Calculated properties

Calculations on AgInMgSe3(0 1 0) surface [Cm] (4.2 Å thick film) with HSE12s yield an electron affinity of 3.60 eV.